compound  symmetry  functional  shear modulus (VRH average) [GPa]  VRH Young's modulus [GPa]
monoclinic Zn2SnCdO4  C2/m  SevenNet-l3i5 (machine-learned potential)  33.85  90.32